With B2GP-PLYP-D3(BJ)//ωB97X-D3(BJ), we obtain for the gas-phase dissociative ionization e⁻ + Mo(EtCp) → Mo + EtCp⁺ + 2 e⁻ (remark: not checked against measurements; a ground state's spin is unsure) a 0 K thermochemical limit for the reaction of 10.21 eV.